Compound; Space group; System; Method; Result
(11-21) Zn(OH)Cl surface; P63mc; -; r²SCAN+rVV10; surface energy 0.45 J/m2
Sc4Mg3Zn; P4/mmm; -; Meep, on r²SCAN; "wire-grid extinction ratio at 365 nm 15.6 dB; wire-grid transmittance at 365 nm 60 %"
(10-2) ordered NiGe0.25Si0.75 surface; P21/m; spin-unpolarized; r2SCAN; surface energy 1.81 J/m2
In2TeSe4; I4/m; -; AMSET without the carriers' screening of phonons (r²SCAN's bands fitted to HSE06's, with spin-orbit coupling); "mobility of electrons at 300 K by AMSET 131 cm²/(V s); peak power factor with electrons at 300 K by AMSET 8.8 μW/(cm K²); Seebeck coefficient with 10¹⁹ electrons per cm³ at 300 K by AMSET -218 μV/K; peak figure of merit with electrons at 300 K for an assumed lattice 0.22; mobility of electrons at 300 K by AMSET along the second-best axis 135 cm²/(V s); rate at which polar phonons scatter electrons in the pure crystal at 300 K 56.4 per ps"